1. Li8IrO6 (lithium iridium oxide) (space group R-3): r2SCAN volume 8 Å³/atom
2. SrNi4Ge6 (strontium nickel germanide) (space group I-42m): r2SCAN interband ε2 (3 eV) 16, interband ε2 (5 eV) 8.7
3. Ni-Pd-Al compound Ni4PdAl5 (space group P4/mmm): r2SCAN plasma frequency 6.71 eV, rms Fermi velocity 7.45 ×10⁵ m/s, resistivity times mean free path 8.33 ×10⁻¹⁶ Ω m², lowest plasma frequency 6.19 eV, highest plasma frequency 6.95 eV, resistivity times mean free path along best axis 7.78 ×10⁻¹⁶ Ω m²
4. Sc-Zr-Ni compound ScZr3Ni2 (space group Pmc21): r2SCAN energy of formation -0.3 eV/atom
5. Y(CN2)F (space group Cmcm): r2SCAN bulk modulus 90 GPa
6. Cs3MoSe3 (cesium molybdenum selenide) (space group C2/m): r2SCAN+rVV10 distance to the next valence band 0.00 eV
7. ordered Na0.75Li0.25TlBr2 (space group R-3m): r2SCAN+rVV10 distance to the next valence band 0.47 eV
8. Ta-Mo compound TaMo2 (space group I4/mmm): r2SCAN energy of formation -0.2 eV/atom